Crystal, Space group, Case, Theory, Remark, Result
Zr7SnO16, P1, -, DFT (r2SCAN), -, volume 11.8 Å³/atom
MgAuTe2, P-3m1, -, r2SCAN+rVV10, -, net moment 0.00 μB/atom
monoclinic Pt₄Bi₃Sb₅(100) surface, Pm, -, "RPA, on RPBE's structures", -, adsorption energy of CO in the RPA -0.82 eV
tetragonal CaZr₂C₂O(001) surface, P4/nmm, -, DFT (r2SCAN), -, surface energy 0.62 J/m2
hexagonal Ca₃SnO, P6₃/mmc, -, hybrid DFT (HSE06), -, theoretical least direct gap 0.88 eV; theoretical band gap with spin-orbit coupling 0.81 eV; density 3.63 g/cm³; energy above competing phases 29 meV/atom
tetragonal BaRh₂Sb₂, P4/nmm, -, r2SCAN+rVV10, the magnetic order is undecided, largest atomic moment 0.36 μB; magnetisation 0.04 T; size of the spin polarisation at Fermi level 0.00 %; lead of parallel spins over the best other order 1 meV per magnetic atom
hexagonal CaZnS₂, P6₃mc, -, hybrid DFT (HSE06), -, theoretical least direct gap 2.85 eV
AuIn2, Fm-3m, interstitial H, MS2, -, change of the cell's net moment with one H atom added 0.00 μB